DFT results

| formula | space group | theory | remark | result |
|---|---|---|---|---|
| Sc3ZrCu2 | P4/mmm | r2SCAN | - | Zr-site V_zz 0.81 ×10²¹ V/m²; EFG asymmetry parameter η at the Zr site 0.00; magnitude of e²qQ/h at the Zr site 3.45 MHz; highest NQR transition frequency for Zr 1.04 MHz; Cu-site V_zz -0.55 ×10²¹ V/m²; EFG asymmetry parameter η at the Cu site 0.00 |
| Ba3Ti3O8 | P-1 | r²SCAN+U | - | modulus of elasticity in shear 82.6 GPa; Young's modulus of elasticity 206 GPa; ν 0.25; mass density 5.72 g/cm³; inverse volume compressibility 132 GPa; universal anisotropy index A^U 0.11 |
| Zr5CuGe3 | P63/mcm | r2SCAN | - | imaginary dielectric function ε_2 (interband only) at 3 eV 14; imaginary dielectric function ε_2 (interband only) at 5 eV 14 |
| CaLaCu2 | Fm-3m | r2SCAN | - | number of 5d electrons per lanthanum atom in filled states 2.9; centroid of the occupied La 5d PDOS (E_F = 0) -1.78 eV; number of 4f electrons per lanthanum atom in filled states 0.1; centroid of the occupied La 4f PDOS (E_F = 0) -1.71 eV; number of 3d electrons per copper atom in filled states 9.8; centroid of the occupied Cu 3d PDOS (E_F = 0) -2.98 eV |
| WO2 | P42/mnm | r²SCAN+U | metallic, and in good metals electrons carry most of the heat | ratio of bulk modulus to shear modulus 2.62; speed of longitudinal sound waves 6.20 km/s; v_t 3.12 km/s; average speed of sound 3.49 km/s; θ_Debye 458 K; amorphous limit of the lattice thermal conductivity 1.3 W m⁻¹ K⁻¹ |
| MgFe4Al8 | I4/mmm | r2SCAN | - | real part of the relative permittivity at 633 nm 0.00; imaginary relative permittivity (2nk) at 633 nm 15 |
| ZrAgZn2 | Cmcm | r2SCAN | - | Zr 4d projected DOS at the Fermi level (states/eV per Zr atom) 1.58; Ag 4d projected DOS at the Fermi level (states/eV per Ag atom) 0.069; Zn 3d projected DOS at the Fermi level (states/eV per Zn atom) 0.016 |
| Ba2ZrTaS6 | P21/c | r2SCAN | - | g(E_F) 0.22 per eV per atom |